copper (111) surface, bare before adsorption, with 9.1 × 10¹⁴ I atoms/cm² adsorbed, reaction 1/2 I2(g) → I(surface), 0.66 nm² cell | RPBE//r2SCAN+rVV10 (remark: r2SCAN+rVV10 missed its lab check; a rebuilt layer, which a real surface needn't reach) | integral reaction energy at this coverage, averaged from zero coverage: -0.67 eV | mean energy change of the reaction on going from 6.1 nm⁻² to this coverage: 0.21 eV
LaOs2Si2 (I4/mmm) | LAK (remark: not checked against measurements) | ballistic conductance per unit area across the (001) plane: 0.621 ×10¹⁵ S/m² | ballistic conductance per unit area across the (100) plane: 0.384 ×10¹⁵ S/m² | ballistic conductance per unit area across the (110) plane: 0.386 ×10¹⁵ S/m² | ballistic conductance per unit area across the (101) plane: 0.432 ×10¹⁵ S/m² | ballistic conductance per unit area across the (111) plane: 0.393 ×10¹⁵ S/m² | average Sharvin conductance per unit area over all plane orientations: 0.472 ×10¹⁵ S/m²
HF2⁻ attack on a Si(SiH3)2(OH)-GeH3 cluster representing SiGe with Si–Ge bond rupture in aqueous medium, 3 further explicit waters, etchant at 1 mol/L, associative path | r2SCAN-D4/SMD//B3LYP-D4 (remark: this method missed its lab check; rough, as its top isn't a saddle; ωB97M-V's barriers for Ge and SiGe are far above those from measured etch rates) | effective activation Gibbs energy at 25 °C (maximum rise above the lowest preceding minimum, reactants included): 58.6 kJ mol⁻¹ | common logarithm of the transition-state theory (TST) rate per bond per second in 1 molar etchant at 25 °C: 2.5
β-Si3N4 (P63/m), Ge on N's site, on the N site with 3 Si neighbours at a mean 1.73 Å, net spin 0 μB at charge +3 and 1 μB at charge +2, in a metastable form at charge +3 | DFT (r2SCAN) (remark: one charge is never the lowest (negative U); one vibration describes it poorly; one charge would lose its carrier to a band; such values missed their lab check) | accepting-mode phonon energy ħΩ for charge state +3, along the +3/+2 configuration coordinate: 35 meV | mean number of phonons emitted (Huang–Rhys factor) on relaxing in charge state +2 from the charge +3 geometry: 40 | accepting-mode phonon energy ħΩ for charge state +2, along the +3/+2 configuration coordinate: 38 meV | full width at half maximum of the emission band at 0 K for electron capture at charge +3: 0.47 eV
(110) surface of molybdenum carrying 3.6 F per nm² on the terrace, etch step *MoF + *F → MoF2(g) (the Mo is an adatom, and takes F from the terrace), 1.12 nm² cell | r2SCAN+rVV10 (remark: not checked against measurements; a higher saddle may lie on the way) | E_act: 0.79 eV | backward barrier from the adsorbed product state: 0.54 eV
reaction Al(C2H5)(Cp)* → Al(Cp)* + C2H5* on Al-terminated θ-CuAl2(001) | rev-vdW-DF2 (remark: the path may not begin at the reactant's pose) | d_TS(Al-C), breaking bond: 2.61 Å | magnitude of the TS imaginary frequency with the slab atoms held fixed: 21 1/cm | ZPE correction to E_a,fwd: -0.01 eV
clean (001)-oriented C54 TiSi2 surface, Cl atom (bonded to Si; one of 2 alike) of intact adsorbed SiH2Cl2, coverage 0.64 per nm² | r2SCAN ΔSCF on r2SCAN+rVV10 geometries (remark: not checked against measurements; the thin slab distorts; the surface is metastable, as it has a lower form; at best metastable, as a reacted form is lower) | Cl 2p3/2 binding energy plus the adsorbate-free surface's work function minus the 2p3/2 binding energy of Cl bonded to Si in gaseous SiH2Cl2: -3.88 eV | Cl 2p3/2 binding-energy shift excluding final-state relaxation, relative to Cl bound to Si in gaseous SiH2Cl2 and aligned to the vacuum level by adding the adsorbate-free work function: -1.40 eV | final-state effect on the Cl 2p3/2 core-electron binding energy shift from Cl bonded to Si in gaseous SiH2Cl2, with energy scales aligned by adding the adsorbate-free surface's work function: -2.48 eV
iridium (111) surface, bare before adsorption, with 11.8 × 10¹⁴ N atoms/cm² adsorbed, reaction NH3(g) → N(surface) + 3/2 H2(g), 0.76 nm² cell | r2SCAN+rVV10 (remark: this method missed its lab check) | integral reaction energy at this coverage, averaged from zero coverage: 1.46 eV
zinc(II) oxide (ZnO), zinc–oxygen divacancy (VZn–VO), in its lowest form at each charge | HSEsol (remark: one charge would lose its carrier to a band; not checked against measurements) | (+1/+2) charge transition level above the VBM: -0.05 eV | ∂(ε(+2/+1) − E_VBM)/∂P: -24 meV/GPa | d[E_C − ε(+2/+1)]/dP: 39 meV/GPa
amorphous InGaZnO4 with a low mass density of 5.53 g cm⁻³, O atom (bonded to 1 Ga and 2 Zn; 3.77 Å from the defect) at an O vacancy holding one H (charge +1; as H on metal; the missing O was bonded to 2 In and 1 Zn; nearest metals In at 2.1 Å, In at 2.1 Å, Zn at 2.7 Å, Zn at 3.6 Å and Zn at 3.6 Å) | HSE06 on r2SCAN geometries (remark: such values missed their lab check; a learned potential made the glass) | ¹⁷O QCC (C_Q): 5.37 MHz
self-diffusion of Al along the fcc Al Σ5 (210)[001] symmetric tilt grain boundary | RPBE (remark: the same calculation in r2SCAN missed its lab check) | vacancy formation energy of Al: 0.40 eV | energy of formation of an Al self-interstitial: 0.22 eV
trigonal tellurium (P3_121), Cl interstitial defect (Cl_i) | hybrid DFT (HSE06) (remark: an unsure finite-size correction; a lower state may be missing; spin-orbit coupling matters here, and is left out; this method missed its lab check) | (−1/+1) charge transition level above the VBM: 0.49 eV | (−1/+1) charge transition level below the CBM: 0.23 eV
gas-phase ion-pair formation e⁻ + SiMeEt → SiMe⁺ + C2H5⁻ + e⁻ | PBE0-D3(BJ)//ωB97X-D3(BJ) (remark: not checked against measurements) | thermodynamic threshold (T = 0 K): 10.35 eV
Hf(HBr)(NH2)Br on Hf/N-terminated HfN(100) | rev-vdW-DF2 (remark: this method missed its lab check; the program warned about an electronic state) | formation energy ΔE_f with respect to solid hafnium and gaseous HBr, NH3 and H2: -3.85 eV
monoclinic HfO2(-111) hydroxylated to 2.3 bridged and 2.3 terminal OH groups/nm², surface O atom (bonded to Hf, and to Hf of the adsorbate; accepting an H bond from O; level with the adsorbate-free surface's top heavy atom) beside the adsorbed product of the step O-Hf(NMe2)3* → O-HfH(NMe2)2* + MeN=CH2 (earlier: Hf(NMe2)4 binds at O-H and loses NMe2 as HNMe2), coverage 0.76 per nm² | r2SCAN on r2SCAN+rVV10 geometries (remark: the product may have lower forms) | ground-state q_Bader(O): -1.24 e | final-state partial charge on O from Bader analysis, including the charge of the core hole: -0.74 e
reaction Rh(acac)(cod)* → Rh(cod)* + acac* on Rh(111), acac: acetylacetonate, cod: 1,5-cyclooctadiene | harmonic transition-state theory on r2SCAN+rVV10//rev-vdW-DF2 (remark: the same calculation in rev-vdW-DF2 missed its lab check on barriers; the slab's lower magnetic state isn't used) | log10 k_fwd (s⁻¹) at 200 °C: 8.7 | log10 k_fwd (s⁻¹) at 300 °C: 9.6 | log10 k_fwd (s⁻¹) at 400 °C: 10.3 | log10 of the reverse reaction rate per site in s⁻¹ at unit coverages and 300 °C: 9.3 | log10 γ at 300 °C, γ = reaction probability per gas-surface collision: 0.0
V_O–2Cl complex near the interface of a-SiO2 on a-InGaZnO4, 0.8 Å into the amorphous InGaZnO4 from interface 1 | DFT (r2SCAN) (remark: one site in one model; a metastable level in HSE06; includes a wider rearrangement of the stack; its depth differs with its charge; the same calculation in HSE06 missed its lab check) | +2/+1 CTL referenced to the VBM of amorphous InGaZnO4: 0.24 eV
Sc(Me-amd) adsorbed on Al/Sc-terminated Al3Sc(111), Me-amd: N,N'-dimethylacetamidinate | r2SCAN+rVV10//rev-vdW-DF2 (remark: the same calculation in rev-vdW-DF2 missed its lab check) | formation energy ΔE_f with respect to solid scandium and gaseous CH4, NH3 and H2: 2.53 eV
the reaction CCHCHCHC* → CHCHCHC* + C* on Si-terminated hexagonal MoSi2(10-11) | RPBE//rev-vdW-DF2 (remark: not checked against measurements) | ΔE_r (each adsorbed species calculated separately): 0.46 eV
alpha-Al2O3 (R-3c), As on Al's site, charge -2, As relaxed off the site, no free-carrier scattering, 1e20 defects/cm³ | HSE06 (partly with r2SCAN force constants) + T-matrix and Boltzmann transport (remark: the same calculation in r2SCAN missed its lab check on dopants that give free carriers; the defect's scattering is probably a little low) | κ_L (⊥ c, 300 K): 24.0 W/m·K | κ_ph(300 K) along c: 24.4 W/m·K
aluminum nitride (AlN), Sr at the Al position (SrAl), charge -1, no free-carrier scattering, 1e20 defects/cm³ | r2SCAN + T-matrix and Boltzmann transport (remark: this method missed its lab check on dopants that give free carriers) | average phonon-defect relaxation rate 1/τ at 2 THz, mass mismatch only: 0.71 ns⁻¹ | average phonon-defect relaxation rate 1/τ at 3 THz, mass mismatch only: 5.2 ns⁻¹ | average phonon-defect relaxation rate 1/τ at 4 THz, mass mismatch only: 31 ns⁻¹ | average phonon-defect relaxation rate 1/τ at 6 THz, mass mismatch only: 200 ns⁻¹ | average phonon-defect relaxation rate 1/τ at 8 THz, mass mismatch only: 60 ns⁻¹ | average phonon-defect relaxation rate 1/τ at 12 THz, mass mismatch only: 61 ns⁻¹
3C-SiC (F-43m), Zn on Si's site, neutral, 2 unpaired electrons | DFT (r2SCAN) (remark: rough, as its spin state depends on the k-points) | on-site force constant of Zn along the softest direction: 6.5 eV/Å² | on-site IFC of Zn (intermediate axis): 6.5 eV/Å² | on-site IFC of Zn (stiffest axis): 15.3 eV/Å²
amorphous Si4O5N2, reaction Si-O + H2O → Si-OH + H-O of one molecule with one Si-O bond, at one 1.62 Å bond picked as typical, with the attacked Si bonded to 4 O, and the leaving O to 2 Si at an angle of 128° to the bond | PBE0-D3(BJ) on r2SCAN+rVV10 geometries (remark: barely checked against measurements; a learned potential made the glass; probably about 0.2 eV too low, to judge by coupled cluster on molecules; the highest of 2 saddles) | relative TS energy ΔE_TS (w.r.t. the gas-phase reactant and guest-free glass): 1.71 eV | activation energy E_a from the lowest-energy pre-reaction state at the bond: 2.11 eV
wurtzite cadmium(II) sulfide (P6_3mc), Zn interstitial defect (Zn_i) | hybrid DFT (HSE06) (remark: a lower state may be missing; a charge may not be stable; this method missed its lab check) | (+1/+2) charge transition level above the VBM: 1.89 eV | (+1/+2) charge transition level below the CBM: 0.34 eV | (0/+1) charge transition level above the VBM: 2.00 eV | donor ionization energy (0/+1): 0.22 eV